DFT results

With rev-vdW-DF2, we obtain for Bi2 Ga2 Te5 in P-3m1, trigonal an E_surf for the lowest-energy termination of the most easily formed face of 0.17 J m⁻² and a Φ (lowest-energy face, lowest-energy termination) of 4.85 eV. With r²SCAN+rVV10, we obtain for Al1 Ga3 Zr3 in C2/m, monoclinic an E_surf for the lowest-energy termination of the most easily formed face of 1.70 J m⁻² and a Φ (lowest-energy face, lowest-energy termination) of 4.69 eV. With r²SCAN, we obtain for Au5 Sr1 in P6/mmm, hexagonal an E_surf for the lowest-energy termination of the most easily formed face of 0.73 J m⁻² and a Φ (lowest-energy face, lowest-energy termination) of 4.16 eV. Calculations on ZrTe in P4/nmm with r²SCAN yield an E_surf for the lowest-energy termination of the most easily formed face of 0.09 J m⁻² and a Φ (lowest-energy face, lowest-energy termination) of 3.66 eV. Calculations on Bi2 Ni1 Rh1 in P-3m1, trigonal with r²SCAN yield an E_surf for the lowest-energy termination of the most easily formed face of 0.44 J m⁻² and a Φ (lowest-energy face, lowest-energy termination) of 4.15 eV. With r²SCAN, we obtain for Hf1 N4 Sc4 in I4/m, tetragonal an E_surf for the lowest-energy termination of the most easily formed face of 1.40 J m⁻² and a Φ (lowest-energy face, lowest-energy termination) of 2.68 eV. With r²SCAN, we obtain for Ge2 Lu1 Mn2 in I4/mmm, tetragonal an E_surf for the lowest-energy termination of the most easily formed face of 1.03 J m⁻². With r²SCAN, we obtain for C2 N3 Sc8 in C2/m, monoclinic an E_surf for the lowest-energy termination of the most easily formed face of 1.40 J m⁻² and a Φ (lowest-energy face, lowest-energy termination) of 4.42 eV. Calculations on Al3 Y2 Zn1 in R-3m, rhombohedral with r²SCAN yield an E_surf for the lowest-energy termination of the most easily formed face of 1.30 J m⁻². Calculations on rock-salt ScP with r²SCAN yield an E_surf for the lowest-energy termination of the most easily formed face of 0.84 J m⁻² and a Φ (lowest-energy face, lowest-energy termination) of 4.39 eV. Calculations on Au1 Cu4 Hf1 in F-43m, cubic with r²SCAN yield an E_surf for the lowest-energy termination of the most easily formed face of 1.74 J m⁻² and a Φ (lowest-energy face, lowest-energy termination) of 4.21 eV. Calculations on Ti3AlC2 in P63/mmc with r²SCAN yield an E_surf for the lowest-energy termination of the most easily formed face of 1.76 J m⁻² and a Φ (lowest-energy face, lowest-energy termination) of 4.33 eV.